BaCuScTe3 (Cmcm) / r²SCAN+rVV10 / E_f -1.37 eV atom⁻¹